Within DFT-LDA, SnZr2MoS8 (space group P3m1) is found to have an E_form of -1.2 eV/atom.